{"formula": "WMoN2", "sg": "P3m1", "case": "+1% biaxial strain in the (10-10) plane", "xc": "DFT-PBE", "calculated band gap [eV]": 0.00}
{"formula": "HfS3 (hafnium trisulphide)", "case": "sheet", "xc": "DFT-HSE06", "calculated band gap [eV]": 1.94}
{"formula": "Nb3WS8", "sg": "P-6m2, No. 187", "case": "+2% biaxial strain parallel to (0001), zero out-of-plane strain", "xc": "PBE+D3(BJ)", "calculated band gap [eV]": 0.00}
{"formula": "rutile cobalt difluoride", "case": "(001) plane strained biaxially by +1.6%", "xc": "HSE03", "calculated band gap [eV]": 4.53}